First-principles data

r²SCAN+rVV10 predicts that Ag₂CuTeSe₄ (space group I-4, No. 82) has a bulk modulus B of 52 GPa.
r2SCAN gives ZnIn₆Sn₂ (space group C2/m, No. 12) a plasma frequency ωp of 7.35 eV, an rms electron group velocity at EF of 11.1 ×10⁵ m/s, a bulk resistivity × electron mean free path of 10.7 ×10⁻¹⁶ Ω m², a lowest Drude plasma frequency of 6.62 eV, a largest principal plasma frequency of 8.13 eV and a figure of merit ρλ along the optimal transport axis of 9.12 ×10⁻¹⁶ Ω m².
r2SCAN predicts that HfMoAg (space group P4/nmm) has a shear modulus μ of 70.1 GPa, an E of 184 GPa, a Poisson ratio (ν) of 0.31, a theoretical density of 11.9 g/cm^3, a B of 162 GPa and an A^U of 0.13.
HSE06 gives Ca₁₃Nb₃Si₈O₃₆ (space group P1, No. 1) a highest Nb on-site moment magnitude within atom-centered spheres of 0.42 μ_B.
r2SCAN gives La2H4Se (space group R-3m) an E_above_hull of 0.0 meV atom⁻¹, an E_coh of 3.98 eV per atom and a theoretical density of 5.55 g/cm^3.
r2SCAN gives Nb₄AlC₂ (space group Cmcm, No. 63) a shear modulus μ of 114 GPa, an E of 291 GPa, a Poisson ratio (ν) of 0.27, a theoretical density of 7.14 g/cm^3, a B of 214 GPa and an A^U of 0.52.
r2SCAN gives Sr₂GaRuO₆ (space group C2/m, No. 12) a maximum spin moment within an atomic sphere of 1.53 μ_B.
r2SCAN gives SrLaPt4 (space group F-43m) a plasma frequency ωp of 4.39 eV, an rms electron group velocity at EF of 4.45 ×10⁵ m/s and a bulk resistivity × electron mean free path of 12.2 ×10⁻¹⁶ Ω m².